DFT results

Mn₃N [P6̄m2, No. 187], (112̄0) facet, 7.7 Å slab by DFT (r2SCAN) (remark: doubtful) => electron work function 3.7 eV
Sr₂Pt₃Zn₆ [P6̄2m, No. 189], (101̄0) facet, 20.0 Å slab by DFT (r2SCAN) => electron work function 3.3 eV
TiPt₈, (100) surface slab, around 8 angstroms thick, outermost platinum swapped out for nickel by DFT-PBEsol => electron work function 4.7 eV
PtCu₄ [I4/mmm, No. 139], (101) facet, 10.8 Å slab by r2SCAN+SOC => electron work function 4.7 eV
Ru₂Ni₃Al₅ [Cmmm, No. 65], (100) facet, 4.1 Å slab by HISS => electron work function 4.7 eV
PtAg₃ [R3̄m, No. 166], (112̄0) facet, 5.6 Å slab by r2SCAN+SOC => electron work function 4.2 eV
CoCr₂Se₄ [C2/m, No. 12], (001) facet, 16.3 Å slab by hybrid DFT (HSE06) => electron work function 5.1 eV
HfCoNiIn [F4̄3m, No. 216], (110) facet, 6.6 Å slab by DFT-PBEsol => electron work function 4.4 eV
Ba₂RhNi₂ [R3̄m, No. 166], (112̄0) facet, 8.5 Å slab by DFT (r2SCAN) => electron work function 2.3 eV
MnRh5In4 [P4/mmm], (110) surface, 4.5 Å film by DFT-PBEsol => electron work function 4.6 eV
TiNbMoZn [P4mm, No. 99], (110) facet, 4.6 Å slab by BEEF-vdW => electron work function 4.5 eV
MnFeB₃ [Cmcm, No. 63], (001) facet, 10.3 Å slab by DFT (r2SCAN) => electron work function 5.2 eV
Mg₅Pt₃ [I4/mcm, No. 140], (101) facet, 9.4 Å slab by DFT-PBEsol => electron work function 3.7 eV
AuCu2Sn3 [R-3], (11-20) surface, 7.3 Å film by hybrid DFT (HSE06) => electron work function 4.2 eV
TaWCN [P6̄m2, No. 187], (112̄0) facet, 7.3 Å slab by DFT (r2SCAN) => electron work function 4.6 eV
VRuNiGa [I4̄m2, No. 119], (100) facet, 7.6 Å slab by hybrid DFT (HSE06) => electron work function 4.6 eV
rock-salt gallium(III) phosphide [Fm3̄m, No. 225], (001) facet, 7.6 Å slab by rSCAN => electron work function 5.2 eV [experimental value: GaP (F-43m): work function = 4.7 eV]
MgLaRhGe₂ [I4̄m2, No. 119], (100) facet, 10.4 Å slab by r2SCAN+SOC => electron work function 3.6 eV
BaAu₂InSn [I4̄m2, No. 119], (100) facet, 4.6 Å slab by DFT (r2SCAN) => electron work function 3.6 eV
Ti₂W [I4/mmm, No. 139], (110) facet, 9.0 Å slab by v2-sregTM => electron work function 4.7 eV
IrPt₂S₆ [C2/m, No. 12], two-dimensional structure, thickness of 2 layers by rVV10 => electron work function 6.1 eV
WCo4Al [P-3m1], (10-10) surface, 8.0 Å film by hybrid DFT (HSE06) (remark: doubtful) => electron work function 4.5 eV
selenium, (001) surface slab, roughly 11 angstroms thick by HSE12s => electron work function 5.0 eV
Ga₂S₂Te, two-dimensional structure by SOGGA => electron work function 5.3 eV
Mg3Y3Pt2Al [P-62m], (10-10) surface, 12.9 Å film by DFT-PBEsol => electron work function 3.3 eV
MgNb₂Ir₂ [P4/mbm, No. 127], (100) facet, 11.5 Å slab by DFT-PBEsol => electron work function 4.2 eV
La₆BiSe₅ [C2/m, No. 12], (010) facet, 6.5 Å slab by DFT-PBEsol => electron work function 2.4 eV
Ta₄MnSi [P4/mcc, No. 124], (101) facet, 7.8 Å slab by DFT (r2SCAN) => electron work function 4.3 eV
TaCo₄Al₅ [P4/mmm, No. 123], (101) facet, 5.6 Å slab by vdW-DF => electron work function 3.9 eV
MgNiIn [Pnma, No. 62], (010) facet, 10.7 Å slab by DFT (r2SCAN) => electron work function 4.0 eV
Ca6AuZn5 [Cmmm], (010) surface, 15.3 Å film by DFT-PBEsol => electron work function 3.2 eV
Hf₂RuGe₂ [P4/mbm, No. 127], (100) facet, 9.6 Å slab by DFT (r2SCAN) => electron work function 4.1 eV